Computed values

Compound & Space group & System & Functional & Result \\
\hline
SnGe2 & Cm & Sb substituting for Sn (SbSn) (next to 1 Ge and 3 Sn), 1 in 12 & r²SCAN & density of states within about 0.4 eV of the Fermi energy 0.188 states/eV per atom \\
Sr2Cu3Al6 & - & (10-10)-oriented film, about 13 Å thick (on the ordered crystal's own axes), with Au for the outermost Cu & LDA & E_vac − EF 3.54 eV \\